Simulation summary

We ran r²SCAN on the Σ53 (950)[001] symmetric tilt grain boundary in bcc W and found that its r_void,max (void center to nearest nucleus) is 2.13 Å.

When the beta-Sn twin boundary with twin plane (321) is calculated with r²SCAN (remark: r2SCAN puts another bulk phase lower; the boundary is a wide layer), the r_void,max (void center to nearest nucleus) is 2.78 Å.

When Σ3 (55-1)/(117)[1-10] ATGB in fcc Ag is calculated with r²SCAN (remark: a lower structure may exist), the r_void,max (void center to nearest nucleus) is 2.18 Å.

We ran r²SCAN on the Σ11 (110) twist grain boundary in bcc Mo and found that its r_void,max (void center to nearest nucleus) is 2.00 Å.

We ran r²SCAN on the Σ3 (22-1)/(001)[1-10] asymmetric tilt GB in B1-ZrN (remark: a lower structure may exist) and found that its r_void,max (void center to nearest nucleus) is 2.21 Å.

We ran r²SCAN on the Σ49 (853)[-111] symmetric tilt grain boundary in diamond-cubic Si (remark: a lower structure may exist; may depend on the cell's size) and found that its r_void,max (void center to nearest nucleus) is 2.84 Å.

When the Σ61 (954)[-111] symmetric tilt grain boundary in fcc Cu is calculated with r²SCAN (remark: a lower structure may exist), the r_void,max (void center to nearest nucleus) is 2.00 Å.

When the (338)[1-10] symmetric tilt GB in C11b-structured MoSi2 is calculated with r²SCAN, the r_void,max (void center to nearest nucleus) is 2.13 Å.

We ran r²SCAN on the Σ27 (552)[1-10] symmetric tilt grain boundary in bcc Ta (remark: may depend on the cell's size) and found that its r_void,max (void center to nearest nucleus) is 2.22 Å.

We ran r²SCAN on the (11-23) twin boundary in WC-type TaN and found that its r_void,max (void center to nearest nucleus) is 2.34 Å.

We ran r²SCAN on the (30-34) twin boundary in WC-type MoP and found that its r_void,max (void center to nearest nucleus) is 2.14 Å.

When the Σ83 (119)[1-10] symmetric tilt grain boundary in diamond-cubic C is calculated with r²SCAN (remark: a lower structure may exist), the r_void,max (void center to nearest nucleus) is 1.98 Å.